Within r2SCAN+rVV10, rhombohedral Sb2Te3 [R-3m] is found to have a calculated density of 6.33 g/cc and a cohesion energy of 2.75 eV/atom. Measurements on it find a density of 6.44 g/cm³ (298 K) and a cohesive energy of 2.53 eV per atom (heats of formation).
Ni2Ge3O8 [R-3m] was studied in r2SCAN+U, where its bulk elastic modulus equals 132 GPa.